| compound | symmetry | system | theory | result |
|---|---|---|---|---|
| Na2CdTiO4 | I-4, tetragonal | (100)-oriented surface, film 10.2 angstroms in thickness | LDA | calculated smallest valence-to-conduction band gap at the same k-point 2.291 eV |
| Mg2RuSn | P63/mmc, hexagonal | (11-20)-oriented surface, film 9.1 angstroms in thickness | r2SCAN+SOC | calculated band gap 0.00 eV |